DFT results

an N vacancy with added F near the interface of HfO2 on GaN(0001), 1.5 Å into the GaN from interface 1, the Ga face, (0001), of GaN against HfO2
functional: HISS
remark: one site in one model; a metastable level in HSE06; includes a wider rearrangement of the stack; the same calculation in HSE06 missed its lab check
thermodynamic charge-state transition energy (+2/+1) from the valence band top of GaN: 3.39 eV

near-interfacial nitrogen vacancy in the Al2SiO5/GaN(0001) system, 1.5 Å from the Al2SiO5/Ga-face GaN(0001) interface (interface 1), on the GaN side
functional: HISS
remark: one site in one model; a metastable level in HSE06; the defect moves or rebonds away from this site; includes a wider rearrangement of the stack; the same calculation in HSE06 missed its lab check
thermodynamic charge-state transition energy (+3/+2) from the valence band top of GaN: 3.13 eV
thermodynamic charge-state transition energy (+2/+1) from the valence band top of GaN: 2.59 eV

near-interface V_Ga at SiO2/GaN(1-100), 4.3 Å into the GaN from interface 2, site bonded to 4 N
functional: TASK
remark: one site in one model; a metastable level in HSE06; the defect moves or rebonds away from this site; the same calculation in HSE06 missed its lab check
thermodynamic charge-state transition energy (+1/0) from the valence band top of GaN: 0.19 eV

near-interface H_i at the GaN(1-100)/Si3N4 interface, amorphous Si3N4 layer, 4.6 Å away from interface 2, bonded to 1 nitrogen when the charge is +1 and to 1 silicon when it is -1
functional: r2SCAN meta-GGA
remark: one site in one model; a metastable level in HSE06; the same calculation in HSE06 missed its lab check
thermodynamic charge-state transition energy (0/-1) from the valence band top of GaN: 1.09 eV

an N vacancy with added OH near the interface of Al2O3 on GaN(0001), 1.5 Å into the GaN from interface 1, the Ga face, (0001), of GaN against Al2O3
functional: TASK
remark: one site in one model; the passivant doesn't stay bonded at the defect; the same calculation in HSE06 missed its lab check
thermodynamic charge-state transition energy (+2/0) from the valence band top of GaN: 1.67 eV

Al vacancy near the interface of pseudomorphic Al0.5Ga0.5N on GaN(0001), 4.1 Å from interface 1 toward the Al0.5Ga0.5N interior, Ga-face ((0001)) GaN abutting Al0.5Ga0.5N, 4 N neighbour shell
functional: TASK
remark: one site in one model; a metastable level in HSE06; a broken-symmetry spin state; the same calculation in HSE06 missed its lab check
thermodynamic charge-state transition energy (+1/0) from the valence band top of GaN: 0.05 eV

N vacancy complexed with H near the interface of coherently strained Al0.25Ga0.75N on GaN(0001), 1.0 Å into the Al0.25Ga0.75N from interface 1, the Ga face, (0001), of GaN against Al0.25Ga0.75N
functional: HISS
remark: one site in one model; the passivant doesn't stay bonded at the defect; the same calculation in HSE06 missed its lab check
thermodynamic charge-state transition energy (+2/0) from the valence band top of GaN: 2.82 eV